Simulation summary

perturbation theory (r2SCAN) run on stannite CuZn2InSe4 finished: clamped-ion permittivity ε∞ used for AMSET transport calculations = 8.1
perturbation theory (r2SCAN) run on ordered Mg0.2Zn0.8Te [I-4, #82], temperature: 600, bands: hse06, carriers: electrons, doping: 19 finished: clamped-ion permittivity ε∞ used for AMSET transport calculations = 7.1
perturbation theory (r2SCAN) run on In2O(PO4) [P-1, #2] finished: clamped-ion permittivity ε∞ used for AMSET transport calculations = 3.9
perturbation theory (r2SCAN) run on ZnAl2GeN4 [I-42m, #121] finished: clamped-ion permittivity ε∞ used for AMSET transport calculations = 4.9
perturbation theory (r2SCAN) run on BeZnSi2P4 [I-4, #82], temperature: 600, bands: hse06, carriers: holes, doping: 19 finished: clamped-ion permittivity ε∞ used for AMSET transport calculations = 9.1
perturbation theory (r2SCAN) run on K2UO4 [I4/mmm, #139] finished: clamped-ion permittivity ε∞ used for AMSET transport calculations = 3.6
perturbation theory (r2SCAN) run on AgCd2AlS4 [I-42m, #121] finished: clamped-ion permittivity ε∞ used for AMSET transport calculations = 5.3
perturbation theory (r2SCAN) run on BiSb3Te6 [R3m, #160] finished: clamped-ion permittivity ε∞ used for AMSET transport calculations = 33.3
perturbation theory (r2SCAN) run on Hg3BeTe4 [I-42m, #121], temperature: 600, bands: hse06, carriers: holes, doping: 19 finished: clamped-ion permittivity ε∞ used for AMSET transport calculations = 11.6
perturbation theory (r2SCAN) run on Zn4Se3S [P-43m], temperature: 600, bands: hse06, carriers: holes, doping: 19 finished: clamped-ion permittivity ε∞ used for AMSET transport calculations = 6.1
perturbation theory (r2SCAN) run on ScNbO2(SeO3)2 [P2_1/c, #14] finished: clamped-ion permittivity ε∞ used for AMSET transport calculations = 3.5
perturbation theory (r2SCAN) run on Ca3Sn2O7 [Cmc2_1, #36] finished: clamped-ion permittivity ε∞ used for AMSET transport calculations = 3.7
perturbation theory (r2SCAN) run on Mg2Ga2Te2S3 [P-3m1, #164] finished: clamped-ion permittivity ε∞ used for AMSET transport calculations = 6.5
perturbation theory (r2SCAN) run on SbAsTe3 [C2/m, #12], temperature: 900, bands: hse06, carriers: holes, doping: 19 finished: clamped-ion permittivity ε∞ used for AMSET transport calculations = 33.8
perturbation theory (r2SCAN) run on AgZn2GaS4 [I-4, #82], temperature: 600, bands: hse06, carriers: holes, doping: 19 finished: clamped-ion permittivity ε∞ used for AMSET transport calculations = 5.9
perturbation theory (r2SCAN) run on HfW2O8 [P2_13, #198] finished: clamped-ion permittivity ε∞ used for AMSET transport calculations = 3.3
perturbation theory (r2SCAN) run on ZnGeAsP [I2_12_12_1, #24] finished: clamped-ion permittivity ε∞ used for AMSET transport calculations = 11.8
perturbation theory (r2SCAN) run on ordered Mg0.25Zn0.75Te [I-42m, #121] finished: clamped-ion permittivity ε∞ used for AMSET transport calculations = 7.0
perturbation theory (r2SCAN) run on NaGaS2 [I-42d, #122] finished: clamped-ion permittivity ε∞ used for AMSET transport calculations = 4.3
perturbation theory (r2SCAN) run on Sc2Se2S [Fddd], temperature: 600, bands: hse06, carriers: electrons, doping: 19 finished: clamped-ion permittivity ε∞ used for AMSET transport calculations = 8.0
perturbation theory (r2SCAN) run on K3Sb [P63/mmc] finished: clamped-ion permittivity ε∞ used for AMSET transport calculations = 5.9
perturbation theory (r2SCAN) run on CdBe2Se3 [Cmc21], temperature: 900, bands: hse06, carriers: electrons, doping: 19 finished: clamped-ion permittivity ε∞ used for AMSET transport calculations = 6.0
perturbation theory (r2SCAN) run on CuMg2GaSe4 [I-4], temperature: 600, bands: hse06, carriers: electrons, doping: 19 finished: clamped-ion permittivity ε∞ used for AMSET transport calculations = 6.0
perturbation theory (r2SCAN+U) run on Mg2Ni3O8 [C2/m, #12] finished: clamped-ion permittivity ε∞ used for AMSET transport calculations = 7.5
perturbation theory (r2SCAN) run on Li2SiS3 [Cmc2_1, #36] finished: clamped-ion permittivity ε∞ used for AMSET transport calculations = 4.1
perturbation theory (r2SCAN) run on AgScSe2 [P3m1], temperature: 300, bands: hse06, carriers: electrons, doping: 19 finished: clamped-ion permittivity ε∞ used for AMSET transport calculations = 8.4
perturbation theory (r2SCAN) run on Ag2ZnSiSe3S [Cm, #8] finished: clamped-ion permittivity ε∞ used for AMSET transport calculations = 6.8
perturbation theory (r2SCAN) run on Ca2PbSnTe4 [R-3m, #166], temperature: 900, bands: hse06, carriers: holes, doping: 19 finished: clamped-ion permittivity ε∞ used for AMSET transport calculations = 10.1
perturbation theory (r2SCAN) run on CsLa2CuSe4 [Cmcm] finished: clamped-ion permittivity ε∞ used for AMSET transport calculations = 6.2
perturbation theory (r2SCAN) run on Cu2MgSiSe3S [Cm] finished: clamped-ion permittivity ε∞ used for AMSET transport calculations = 6.9
perturbation theory (r2SCAN) run on tetragonal AgGaS2 finished: clamped-ion permittivity ε∞ used for AMSET transport calculations = 6.2
perturbation theory (r2SCAN) run on TlPt2Se3 [P-3m1, #164] finished: clamped-ion permittivity ε∞ used for AMSET transport calculations = 19.5